{"compound": "CuFeC2O6", "space_group": "R-3, #148", "method": "r2SCAN+rVV10", "largest atomic spin magnetic moment [μB]": 3.777}